tetragonal Sr2Nb5O9(001)/rhombohedral lithium cobalt oxide (10-14) interface; r2SCAN+rVV10 with HSE06 band edges (remark: this method failed a lab check: a barrier's change between two metals on one substrate); electron barrier: 1.09 eV; hole barrier: 3.16 eV
InAlAs2(001)–nickel germanide interface; r2SCAN with HSE06 band edges (remark: this method failed a lab check: a barrier's change between two contacts on one III–V crystal; this method failed a lab check: a barrier's change between two nitrides or other such compounds on Si or Ge); electron barrier: 0.60 eV; hole barrier: 0.76 eV
ZrIr2 on c-BN(110); r2SCAN with HSE06 band edges (remark: this method failed its lab check); electron barrier: 2.75 eV; hole barrier: 3.04 eV
zinc sulfide (110)–ruthenium interface; r2SCAN with HSE06 band edges (remark: this method failed a lab check: a barrier's change between two contacts on one III–V crystal; this method failed a lab check: a barrier's change between two nitrides or other such compounds on Si or Ge); electron barrier: 1.34 eV; hole barrier: 2.02 eV
PtGe on ZnO(10-10); r2SCAN with HSE06 band edges (remark: this method failed its lab check); electron barrier: -0.01 eV; hole barrier: 2.51 eV
tungsten(110) on a magnesium gallate (001) substrate; r2SCAN+rVV10 with HSE06 band edges; electron barrier: 1.09 eV
indium phosphide (100)–Pt3Pb interface; r2SCAN with HSE06 band edges (remark: this method failed its lab check); electron barrier: 0.43 eV; hole barrier: 0.91 eV
Ru(0001) on SiO2(0001) (quartz structure); r2SCAN+rVV10 with HSE06 band edges; electron barrier: 2.87 eV